First-principles data

compound & space group & functional & formation energy [eV/atom] \\
\hline
V$_3$Ti$_2$Li$_3$O$_{10}$ & C2/m & r2SCAN+U & -2.7 \\
RbErTe2 & R-3m & r2SCAN+rVV10 & -1.6 \\